Calculated properties

Hf7AlN2 (Fm-3m, #225) (on the lattice of Ti7AlN2) was studied in PET-MAD-S 1.6 (machine-learned potential), where its shear modulus (Hill average) equals 130.0 GPa, its Young's modulus (Hill average) equals 345.6 GPa, its elastic constant C11 equals 549.3 GPa, its elastic constant C12 equals 232.3 GPa, its elastic constant C44 equals 113.8 GPa and its Poisson's ratio (Hill average) equals 0.330.
SrNi3O4 (Pm-3n, #223) was studied in OFR2, where its volume equals 10.5 Å³/atom.
Within vdW-DF-C09, Ag2CuIn2 (I4mm, #107) is found to have a density of states within about 0.2 eV of the Fermi level of 0.281 states/eV per atom.
FeCo3 (P4/mmm, #123) (on the lattice of FeRu3) was studied in DFT-LDA, where its magnetic moment equals 1.04 μB/atom.
L12 TiPd3 (Pm-3m) (+2.4% biaxial strain in the (111) plane, other dimensions held) was studied in DFT-LDA (remark: without LO-TO splitting), where its highest zone-center phonon equals 209 cm-1.
Within HSE, Sn4Ge7C5 (Pm, #6) is found to have a calculated band gap of 0.00 eV.
Within DFT-LDA, TiGe (P-6m2, #187) (on the lattice of SnGe) is found to have a magnetic moment of 0.33 μB/atom.
Within N12-SX, C4H5Cl3O3 (P-1, #2) (at 6 GPa) is found to have a calculated smallest direct gap of 6.122 eV.
Within SevenNet-0 (machine-learned potential), Ga4Al3P3Sb4 (R3m) (+0.8% biaxial strain in the (0001) plane) is found to have a volume of 26.0 Å³/atom.
Bi3SbTe6 (R-3m, #166) (R-3m order with 17% unlike pairs) was studied in rev-vdW-DF2, where its formation energy equals -0.20 eV/atom.
Zr4Ni4Si3Ge (Pm, #6) was studied in PET-OMat-S (machine-learned potential) (remark: without LO-TO splitting), where its highest zone-center phonon equals 388 cm-1.
A15 V3Pd (Pm-3n) (+3.6% shear strain between [110] and [001]) was studied in HSE, where its density of states within about 0.2 eV of the Fermi level equals 1.117 states/eV per atom, its energy relative to the unstrained cell equals 4.192 meV/atom and its shear stress equals 2.761 GPa.
half-Heusler HfNiSn (F-43m) was studied in GGA-PBEsol, where its bulk modulus equals 139 GPa.
Within GGA-PBEsol, GaAl3AsSb3 (P3m1, #156) (+1% biaxial strain in the (10-10) plane) is found to have a volume of 28.0 Å³/atom.
Ga5Al3Se7S (P3m1, #156) (at 1 GPa) was studied in r2SCAN+D3(BJ), where its hole mass (harmonic mean over directions) equals 0.508 m_e.
SrS3 (Aea2) (-1.2% biaxial strain in the (001) plane) was studied in vdW-DF3-opt1, where its electron effective mass equals 0.71 m_e.
Within GGA-PBEsol, Cu2SnBi (P3m1) is found to have a density of states within about 0.4 eV of the Fermi level of 0.370 states/eV per atom.
Within BLYP, ScPdLiAl (F-43m, #216) (on the lattice of ScNiLiAl) is found to have a calculated band gap of 0.00 eV.
W4Te7S (Pm, #6) (+1.5% biaxial strain in the (001) plane) was studied in r2SCAN+D3(BJ), where its lattice constant a equals 6.257 Å, its lattice constant b equals 3.506 Å, its lattice constant c equals 13.95 Å, its density equals 9.014 g/cm³, its mean distance to the nearest neighbour equals 2.697 Å and its shortest distance from W to its first shell of neighbours equals 2.518 Å.
Within r²SCAN, SrZn2O3 (Immm) is found to have a volume of 12.4 Å³/atom.
Within GGA-PBEsol, MgCuZn2Se4 (I-42m, #121) is found to have a density of states within about 0.2 eV of the Fermi level of 0.621 states/eV per atom.
Within GGA-PBEsol, GaBP2 (P-4m2, #115) is found to have a formation energy of -0.20 eV/atom.
Ga2B4N5Sb (P3m1, #156) was studied in HSE, where its density of states within about 0.4 eV of the Fermi level equals 0.131 states/eV per atom.
Within r²SCAN, WRu8 (I4/mmm, #139) is found to have a density of 13.25 g/cm³, a mean distance to the nearest neighbour of 2.672 Å, a lattice constant a of 8.088 Å, a lattice constant c of 3.801 Å and a mean distance from the Ru site to its 12 nearest neighbours of 2.692 Å.